DFT results

compound; symmetry; case; method; ⟨d(C–S)⟩ over 2 S neighbors of the defect C [Å]
2H-WS2; P63/mmc; C on S's site next to a vacancy of W, 2H polytype, at the measured lattice, charge -2, C1 symmetry; RPBE; 1.804